Simulation summary

formula & system & method & remark & base-10 logarithm of the per-site rate (s⁻¹, per free site) of barrier crossing from the gas at 1 Torr and 800 °C & base-10 logarithm of the per-site rate (s⁻¹, per free site) of barrier crossing from the gas at 1 Torr and 1000 °C & lg(k/s⁻¹), adsorbed state → TS, at 400 °C & lg(k/s⁻¹), adsorbed state → TS, at 600 °C & lg(k/s⁻¹), adsorbed state → TS, at 800 °C & lg(k/s⁻¹), adsorbed state → TS, at 1000 °C \\
\hline
otherwise bromine-covered silicon (001)-(2×1) surface & reaction AsH3(g) → AsH2* + H* (dissociative adsorption) at the two atoms of one dimer (bare Si and bare Si), slab model with a 2.36 nm² lateral cell & transition-state theory on rev-vdW-DF2//r2SCAN+rVV10 & r2SCAN+rVV10 missed its lab check on barriers & 4.4 & 4.2 & 9.5 & 10.2 & 10.7 & 11.0 \\